GGA-PBEsol predicts that diffusion of the pair of substitutional O and a vacancy on N sites along the (10-13) twin boundary in WC-type TaN (remark: not checked against measurements) has a point-defect segregation energy from bulk TaN (negative if exothermic) of -3.96 eV.